{"formula": "sapphire (Al2O3)", "case": "C_Al–C_O pair, charge 0, C1 symmetry, local vibrational mode: the highest of 3, shared by the defect's C and C", "xc": "HSE06 at r2SCAN's lattice", "remark": "its lab check passed, but had no case like this", "vibrational frequency in the harmonic approximation [cm^-1]": 1543}
{"formula": "amorphous InGaZnO4 with 6.9 OH/nm²", "case": "band of the Si-C stretch of CH3 bonded to Si (mixed with the rock of CH3 bonded to Si; 2 modes per cell) at the reacting site after the step O-H* + O-SiMe2(NMe2)* → (O)2SiMe2* + HNMe2 (earlier: SiMe2(NMe2)2 binds at O-H and loses NMe2 as HNMe2), 1.2 nm² per periodic cell", "xc": "r2SCAN+rVV10", "remark": "such values missed their lab check in r2SCAN+rVV10; one small patch, and a learned potential made the glass; the product may have lower forms", "intensity-weighted mean harmonic frequency [cm^-1]": 667, "ω_harm (D in place of H) [cm^-1]": 565}
{"formula": "amorphous SiO2 with 4.1 OH/nm²", "case": "band of the Si-O stretch of OH bonded to Si (mixed with the bend of OH bonded to Si; the lower in wavenumber of 2 such; one mode per cell) at the reacting site after the step O-H* + Si(nPr)Cl3 → O-Si(nPr)Cl2* + HCl, 1.5 nm² per periodic cell", "xc": "rev-vdW-DF2", "remark": "such values missed their lab check in r2SCAN+rVV10; one small patch, and a learned potential made the glass; the product may have lower forms", "vibrational frequency in the harmonic approximation [cm^-1]": 883}
{"formula": "HfO2", "sg": "Pca21", "case": "vacancy of O next to interstitial H, charge -3, at a 3-fold site of O, C1 symmetry, local vibrational mode: the 3rd highest of 3", "xc": "r2SCAN", "remark": "the structure may be metastable in r2SCAN", "vibrational frequency in the harmonic approximation [cm^-1]": 856}
{"formula": "Si(100)-(2×1), with one H on each dimer atom", "case": "band of the antisymmetric deformation of CH3 bonded to C (2 modes per cell) at the reacting site after the step Si-H* + Ru(EtCp)(dmpd) → Si-Ru(EtCp)* + Hdmpd (dmpd = 2,4-dimethylpentadienyl), 1.2 nm² cell", "xc": "r2SCAN+rVV10", "remark": "the product may have lower forms", "intensity-weighted mean harmonic frequency [cm^-1]": 1478, "ω_harm (D in place of H) [cm^-1]": 1063}
{"formula": "β-Si3N4(0001) with 6.0 NH2/nm² and 6.0 NH/nm²", "case": "band of the scissor of NH2 bonded to Hf (mixed with the scissor of NH2 bonded to Si; one mode per cell) at the reacting site before the step N-Hf(NH2)(NMe2)2* + NH3 → N-Hf(NH2)2(NMe2)* + HNMe2 (earlier: Hf(NMe2)4 binds at N-H and loses NMe2 as HNMe2, then NH3 replaces the grafted group's NMe2 with NH2, releasing HNMe2), 1.5 nm² per periodic cell", "xc": "PBEsol", "remark": "such values missed their lab check in r2SCAN+rVV10", "vibrational frequency in the harmonic approximation [cm^-1]": 1479}
{"formula": "clean Ru(0001) surface", "case": "band of the rock of NH2 bonded to two Ru (one mode per cell) at the reacting site before the step NH2* → NH* + H* (earlier: NH2 is adsorbed alone), 1.0 nm² per periodic cell", "xc": "PBEsol", "remark": "such values missed their lab check in r2SCAN+rVV10", "vibrational frequency in the harmonic approximation [cm^-1]": 617}
{"formula": "2H-WSe2", "case": "Va_W–H_i pair, 2H polytype, at the measured lattice, charge -2, Cs but nearly C2v symmetry, local vibrational mode: the 2nd highest of 3, an asymmetric W-H-W stretch", "xc": "RPBE", "vibrational frequency in the harmonic approximation [cm^-1]": 1182}
{"formula": "wurtzite GaN", "sg": "P6_3mc", "case": "Ca_Ga–F_i pair, charge -1, C1 symmetry, local vibrational mode: the 2nd highest of 9, mostly of atoms other than the defect's F", "xc": "RPBE at r2SCAN's lattice", "remark": "may lie within the host's longitudinal optical band", "vibrational frequency in the harmonic approximation [cm^-1]": 774}